Crystal; System; Functional; Remark; BE(Re 4f7/2) relative to the Fermi edge with single-line experimental calibration [eV]; ΔBE(Re 4f7/2) vs. the substrate peak [eV]
bare Re(0001) surface; "surface Re atom (bonded to 9 Re, and to C and Si of the adsorbate; 0.1 Å above the adsorbate-free surface's top heavy atom) beside the adsorbed product of the step SiMe3(NMe2) → SiMe3* + NMe2*, coverage = 0.95/nm2"; PBEsol ΔSCF on r2SCAN+rVV10 geometries; "its lab check passed, but had no case like this; the product may have lower forms"; 40.42; -0.02